Computed values

- CaRhZn2 (space group Cmcm): PET-OMat-S (machine-learned potential) (remark: doubtful: the cell is unstable against strain in DFT) Hill-averaged shear modulus G$_{H}$ 21.59 GPa, modulus of elasticity (Hill average) 55.45 GPa, ν$_{H}$ 0.284, polycrystalline longitudinal sound velocity 3.487 km/s, polycrystalline transverse sound velocity 1.914 km/s, θ$_{D}$^el 236.9 K
- Pb$_{4}$Sn$_{4}$S$_{2}$TeSe$_{5}$ (space group Pm): DFT (r2SCAN) (remark: doubtful: the gap is so narrow that the bands may be inverted) hole conductivity effective mass (directional harmonic mean) 0.131 m0
- YbPdBi (space group F-43m), (110) surface, 11.7 Å film: r²SCAN+SOC (remark: doubtful) work function φ 3.9 eV
- gold indium silicide Au$_{4}$InSi (space group P$\bar{1}$): DFT-PBEsol V/N 19 A^3/atom